We ran DFT (r2SCAN) on Sr2YSbO6 (space group C2/m, no. 12) and found that its binding energy of a hydrogen-like donor is 27.55 meV, its orbital radius of a hydrogen-like donor is 14.5 Å and its static permittivity that screens a point charge is 17.8. When magnesium metagermanate ilmenite is calculated with DFT (r2SCAN), the binding energy of a hydrogen-like donor is 61.01 meV, the orbital radius of a hydrogen-like donor is 11.5 Å and the static permittivity that screens a point charge is 10.2. We ran r2SCAN+rVV10 on Hg2PCl2 (space group C2/m, no. 12) and found that its binding energy of a hydrogen-like donor is 13.19 meV, its orbital radius of a hydrogen-like donor is 24.4 Å and its static permittivity that screens a point charge is 22.3. We ran DFT (r2SCAN) on lithium hexahydridoplatinate(IV) (space group Fm-3m, no. 225) and found that its binding energy of a hydrogen-like donor is 51.69 meV, its orbital radius of a hydrogen-like donor is 11.4 Å and its static permittivity that screens a point charge is 12.3. When monoclinic GaAlO3 (space group C2/m) is calculated with DFT (r2SCAN), the binding energy of a hydrogen-like donor is 67.98 meV, the orbital radius of a hydrogen-like donor is 11.1 Å and the static permittivity that screens a point charge is 9.5. When CdSb2O6 (space group P-31m) is calculated with DFT (r2SCAN), the binding energy of a hydrogen-like donor is 44.82 meV, the orbital radius of a hydrogen-like donor is 16.0 Å and the static permittivity that screens a point charge is 10.1. We ran DFT (r2SCAN) on lithium metaantimonate (space group Pnna, no. 52) and found that its binding energy of a hydrogen-like donor is 57.89 meV, its orbital radius of a hydrogen-like donor is 10.4 Å and its static permittivity that screens a point charge is 12.0. When kyanite-type Al2GeO5 (space group P-1) is calculated with DFT (r2SCAN), the binding energy of a hydrogen-like donor is 105.25 meV, the orbital radius of a hydrogen-like donor is 8.0 Å and the static permittivity that screens a point charge is 8.6.